DFT results

DFT (PBE) gives the (11-20) surface of In2AlAsSb2 in P3m1 (4.4 Å film) (remark: doubtful: it includes the strain energy of another functional's geometry) a γ_surf of 0.31 J m-2. DFT (PBEsol) predicts that a (001)-oriented rock salt ScN surface in Fm3̄m, #225 (20.3 Å film) (remark: doubtful: it includes the strain energy of another functional's geometry) has a γ_surf of 1.38 J m-2. PET-OMat-S (machine-learned potential) predicts that a (101)-oriented C16 NiZr₂ surface (10.2 Å film) has a γ_surf of 1.63 J m-2. PET-OMAD-S (machine-learned potential) gives a (112̄0)-oriented rhombohedral ordered In₀.₈Al₀.₂As surface in R3m, #160 (6.5 Å film) a γ_surf of 0.58 J m-2. DFT (PBEsol) predicts that a (001)-oriented pyrite-type OsSe₂ surface (8.9 Å film) has a γ_surf of 1.39 J m-2. DFT (PBEsol) gives a (101̄0)-oriented hexagonal PtScMgSi surface in P6₃mc, #186 (7.5 Å film) a γ_surf of 1.63 J m-2. PET-OMat-S (machine-learned potential) predicts that a (100)-oriented orthorhombic PdPtSi₂ surface in Pmn2₁, #31 (7.2 Å film) has a γ_surf of 1.31 J m-2. SevenNet-l3i5 (machine-learned potential) gives a (100)-oriented tetragonal NbNO surface in I4₁md, #109 (7.8 Å film) a γ_surf of 0.64 J m-2. DFT (PBEsol) predicts that a (100)-oriented orthorhombic NiMgF₄ surface in Cmmm, #65 (6.6 Å film) (remark: doubtful: it includes the strain energy of another functional's geometry) has a γ_surf of 0.67 J m-2. DFT (LDA) gives a (100)-oriented rutile VO₂ surface in P4₂/mnm, #136 (6.8 Å film) a γ_surf of 1.09 J m-2. PBE+rVV10L predicts that the (100) surface of La3Pb7 in Cmmm (9.5 Å film) (remark: doubtful: it includes the strain energy of another functional's geometry) has a γ_surf of 0.79 J m-2. r²SCAN+D3(BJ) predicts that a (112̄0)-oriented trigonal Cd₂Mg₂Se₃Te surface in P3m1, #156 (6.6 Å film) (remark: doubtful: it includes the strain energy of another functional's geometry) has a γ_surf of 0.48 J m-2. DFT (PBEsol) predicts that the (110) surface of HfGeTe4 in Cmc21 (11.5 Å film) has a γ_surf of 0.63 J m-2. PBE+D4 gives a (112̄0)-oriented trigonal GaInAsSb surface in P3m1, #156 (6.6 Å film) (remark: doubtful: it includes the strain energy of another functional's geometry) a γ_surf of 0.61 J m-2. DFT (PBE) predicts that a (112̄0)-oriented rhombohedral LaNaO₂ surface in R3̄m, #166 (5.4 Å film) (remark: doubtful: it includes the strain energy of another functional's geometry) has a γ_surf of 1.13 J m-2. PET-MAD-S 1.6 (machine-learned potential) gives a (112̄0)-oriented trigonal ordered Ga₀.₅Al₀.₅P surface in P3m1, #156 (3.8 Å film) a γ_surf of 0.72 J m-2. DFT (r2SCAN) gives a (110)-oriented tetragonal Pb₄TeSSe₂ surface in P4mm, #99 (9.2 Å film) (remark: doubtful: it includes the strain energy of another functional's geometry) a γ_surf of 0.23 J m-2. rigid-ion Morse (force field) gives a (110) slab of thortveitite (Sc₂Si₂O₇) in C2/m, #12 (10.3 Å film) a γ_surf of 1.15 J m-2. DFT (PBE) predicts that a (0001)-oriented alpha-quartz SiO₂ surface (5.4 Å film) (remark: doubtful: it includes the strain energy of another functional's geometry) has a γ_surf of 2.25 J m-2. In the lab, SiO2 (quartz, P3121) shows a mean surface energy of 0.78 J/m² (powder). r²SCAN+rVV10 gives a (110)-oriented tetragonal Ti₂HfN₃ surface in I4/mmm, #139 (4.4 Å film) (remark: doubtful: it includes the strain energy of another functional's geometry) a γ_surf of 1.87 J m-2. rigid-ion Morse (force field) gives a (001)-oriented monoclinic SnZnO₃ surface in C2/m, #12 (17.6 Å film) a γ_surf of 1.07 J m-2. DFT (PBE) predicts that a (010)-oriented orthorhombic ordered Mg₀.₂₅Zn₀.₇₅O surface in Amm2, #38 (4.0 Å film) has a γ_surf of 2.61 J m-2. DFT (PBE) gives a (001)-oriented orthorhombic In₂YN₃ surface in Immm, #71 (10.0 Å film) a γ_surf of 1.89 J m-2. DFT (LDA) gives a (100)-oriented orthorhombic ordered PtGe₀.₅Si₀.₅ surface in Pmn2₁, #31 (7.3 Å film) (remark: doubtful: it includes the strain energy of another functional's geometry) a γ_surf of 1.61 J m-2. PET-OMat-S (machine-learned potential) predicts that the (100) surface of Co2C in Pnnm (4.3 Å film) has a γ_surf of 2.22 J m-2. MACE-MPA-0 (machine-learned potential) gives a (010)-oriented orthorhombic TiTaO₄ surface in Cmmm, #65 (3.4 Å film) a γ_surf of 0.91 J m-2. WC predicts that a (010)-oriented orthorhombic In₃PAs₂ surface in Imm2, #44 (6.3 Å film) (remark: doubtful: it includes the strain energy of another functional's geometry) has a γ_surf of 0.56 J m-2. PBE+D4 gives the (11-20) surface of MgCdSSe in R3m (6.2 Å film) (remark: doubtful: it includes the strain energy of another functional's geometry) a γ_surf of 0.60 J m-2. DFT (PBE) gives a (001)-oriented orthorhombic V₂Cl surface in C222, #21 (5.7 Å film) a γ_surf of 3.79 J m-2. WC predicts that a (112̄0)-oriented rhombohedral NbZrBSi surface in R3m, #160 (3.4 Å film) (remark: doubtful: it includes the strain energy of another functional's geometry) has a γ_surf of 2.37 J m-2. PET-OMAD-S (machine-learned potential) gives a (101̄0) slab of niccolite (NiAs) (12.7 Å film) a γ_surf of 0.91 J m-2. MACE-MPA-0 (machine-learned potential) gives a (112̄0)-oriented ω-Ti surface (9.0 Å film) a γ_surf of 1.81 J m-2. Experimentally, Ti (phase not stated) has a mean surface energy of 1.69 J/m² (at the melting point).